low-density amorphous structure of InGaZnO4 at 5.53 grams per cubic centimetre, O atom (bonded to 2 In and 1 Ga; 3.44 Å from the defect) at an O vacancy (charge +2; the missing O was bonded to 1 In and 2 Ga; nearest metals In at 2.3 Å, Ga at 2.5 Å, Zn at 2.9 Å, Ga at 3.1 Å and Ga at 3.5 Å) / LAK on r2SCAN geometries (remark: such values missed their lab check; a learned potential made the glass) / quadrupole coupling C_Q of ¹⁷O: 4.58 MHz
migration of Ga atoms along the symmetric Σ7 [-111] tilt grain boundary on the (321) plane in fcc Au / DFT (PBEsol) (remark: the same calculation in r2SCAN missed its lab check) / energy of the substitutional Ga above the most stable state of Ga there: 0.00 eV / energy of the pair of substitutional Ga and a vacancy on Au sites above the most stable state of Ga there: 0.36 eV / energy of the Ga interstitial or interstitialcy above the most stable state of Ga there: 0.38 eV